compound; case; theory; electric field gradient Vzz at the Mo site [10²¹ V/m²]; molybdenum quadrupole asymmetry parameter; quadrupole coupling of ⁹⁵Mo [MHz]; frequency of ⁹⁵Mo's highest NQR line [MHz]
alpha-molybdenum trioxide; element: Mo; r2SCAN+U; 6.05; 0.52; 3.22; 0.92